First-principles data

HSE06 hybrid DFT predicts that CdLi2SiTe4 (space group I-42m, tetragonal) (remark: doubtful) has a hole mass (harmonic mean over directions) of 0.421 m_e.
DFT-LDA predicts that ordered PbSe0.75Te0.25 (space group P4mm, tetragonal) (remark: doubtful: the gap is so narrow that the bands may be inverted) has a hole mass (harmonic mean over directions) of 0.180 m_e.
vdW-DF2 gives C7H3F2As (space group P21/m, monoclinic) (at a pressure of 4 GPa) a hole mass (harmonic mean over directions) of 2.172 m_e.
DFT-LDA predicts that orthorhombic O5V2 (space group Pmmn, orthorhombic) (+3% shear deformation between [001] and [010]) has a hole mass (harmonic mean over directions) of 2.450 m_e.
DFT (PBEsol) predicts that Sc4In3N7 (space group I4/mmm) has a hole mass (harmonic mean over directions) of 0.485 m_e and a median energy of the optical transitions of 4.775 eV.
MS0 gives Al2BNP2 (space group Cm, monoclinic) a hole mass (harmonic mean over directions) of 0.421 m_e.
r2SCAN meta-GGA predicts that O8P2Zn3 (space group P-1, triclinic) has a hole mass (harmonic mean over directions) of 1.717 m_e.
DFT (PBEsol) predicts that RbS4Sc2Tl (space group P-6m2, hexagonal) has a hole mass (harmonic mean over directions) of 0.654 m_e.